First-principles data

Task: estimate the r²SCAN result for Sc segregated at the Σ5 (310)[001] symmetric tilt grain boundary in fcc Cu (one impurity atom per 0.81 nm²) (remark: not checked against measurements).
Answer: solute segregation energy at the fracture surface, lowest-energy site of both surfaces, relative to a substitutional site in bulk Cu (negative means attraction to the surface) -0.71 eV